Formula & System & Method & Remark & Result \\
\hline
bare In0.5Ga0.5As(110) & Si atom (bonded to N and 3 C) of intact adsorbed SiMe3(NMe2), coverage 0.69 per nm² & PBEsol ΔSCF on r2SCAN+rVV10 geometries & not checked against measurements; the alloy is an ordered stand-in & Si 2p3/2 CLS (reference: Si bonded to N and 3 C in SiMe3(NMe2) vapor) 0.15 eV \\
bare Cu(100) surface & Si atom (in C6H16NSi; bonded to 2 H and N, and to 4 Cu of the surface) of reacted SiH3(NiPr2) (split into C6H16NSi (on Cu) and H (on Cu)), at a coverage of 0.99/nm² & RPBE ΔSCF on r2SCAN+rVV10 geometries & not checked against measurements; other products may be lower & vacuum-referenced Si 2p3/2 BE shift (adsorbate-free substrate's work function added) from the gas-phase SiH$_{3}$(NiPr$_{2}$) value for Si with bonds to 3 H and N -1.81 eV \\
a-Al$_{2}$O$_{3}$ (7.2 OH/nm²) & Si atom (in Cl5Si2; bonded to 3 Cl and Si) of the adsorbed product of the step O-H* + Si2Cl6 → O-Si(SiCl3)Cl2* + HCl (SiCl3 = trichlorosilyl), at a coverage of 0.90/nm² & PBEsol ΔSCF on r2SCAN+rVV10 geometries & not checked against measurements; one small patch, and a learned potential made the glass; the surface is metastable, as it has a lower form; the product may have lower forms & Si 2p3/2 binding energy shift relative to Si bonded to 3 Cl and Si in gas-phase Si$_{2}$Cl$_{6}$ -1.27 eV \\
hexagonal La$_{2}$O$_{3}$(0001) hydroxylated to 10.0 OH groups/nm² & Si atom (in Cl5Si2; bonded to 2 Cl and Si, and to O of the surface) of the adsorbed product of the step O-H* + Si2Cl6 → O-Si(SiCl3)Cl2* + HCl (SiCl3 = trichlorosilyl), at a coverage of 0.83/nm² & r2SCAN ΔSCF on r2SCAN+rVV10 geometries & not checked against measurements; one of several forms of this termination; the surface is metastable, as it has a lower form; the product may have lower forms; a little less sure, as it converged slowly & Si 2p3/2 binding energy shift relative to Si bonded to 3 Cl and Si in gas-phase Si$_{2}$Cl$_{6}$ -3.74 eV; Si 2p3/2 final-state shift vs. Si with 3 Cl and one Si as nearest neighbors in Si$_{2}$Cl$_{6}$ vapor -0.95 eV \\